Simulation summary

[r²SCAN] TaNi6Cu5 (P2/m), neutral antisite tantalum on the copper sublattice (next to 3 Cu, 8 Ni and 1 Ta), 24-atom cell: average outward movement of the atoms coordinating the defect site = 0.029 Å, maximum host-atom displacement = 0.120 Å